First-principles data

| Compound | Symmetry | Functional | Result |
|---|---|---|---|
| intermetallic LaPb | No. 221 | DFT-r2SCAN | cell volume per atom 32.6 Å³ per atom |
| intermetallic Mn3Al5 | No. 65 | DFT-PBEsol | magnetization M 0.00 Bohr magnetons per atom |